{"compound": "Zn2OSe", "space_group": "I-42d, #122", "method": "SevenNet-l3i5 (machine-learned potential)", "formation energy [eV per atom]": -1.0}